DFT results

HfZrO₄ (Pc), substitutional lanthanum on the hafnium site next to substitutional tantalum on the hafnium site, polar orthorhombic phase, Hf and Zr in alternate (001) planes, charge -1, spin 1/2, about C1 symmetry, nucleus: Zr with 7 O at 2.04 to 2.26 Å, 3.45 Å from the atom with the most spin | DD-PBE0 on HSE06 geometries (remark: hardly checked against measurements for such a metal; the isotropic part is numerically unsure by about 3 MHz; the isotropic part lacks core polarization) | a_iso(⁹¹Zr): -7.94 MHz
monoclinic ZrO₂, substitutional iridium on the zirconium site, charge +2, spin 3/2, about C1 symmetry, nucleus: Zr with 7 O at 2.03 to 2.42 Å, 3.4 Å from the atom with the most spin | PBEsol on HSE06 geometries (remark: hardly checked against measurements for such a metal; the isotropic part is numerically unsure by about 3 MHz; the isotropic part lacks core polarization) | a_iso(⁹¹Zr): -4.86 MHz
zircon-type ZrSiO₄, substitutional fluorine on the oxygen site next to an oxygen monovacancy, charge -2, spin 1/2, about Cs symmetry, nucleus: Zr with 6 O at 2.11 to 2.33 Å and 1 F at 2.26 Å, 3.38 Å from the atom with the most spin | HSE06 (remark: hardly checked against measurements for such a metal; much of the isotropic part may be the PAW potential's error; the isotropic part is numerically unsure by about 3 MHz; the orbital term is left out, and may be large; the isotropic part lacks core polarization) | a_iso(⁹¹Zr): 11.3 MHz
wurtzite AlN, substitutional zirconium on the aluminum site next to an aluminum monovacancy, charge +1, spin 3/2, about Cs symmetry, nucleus: Zr with 5 N at 1.96 to 2.93 Å, part of the defect, 4.45 Å from the atom with the most spin | r2SCAN on HSE06 geometries (remark: the ground state is unsure; the isotropic part is numerically unsure by about 3 MHz; the isotropic part lacks core polarization; in a test radical the isotropic part was over 25% off the all-electron value) | a_iso(⁹¹Zr): 1.60 MHz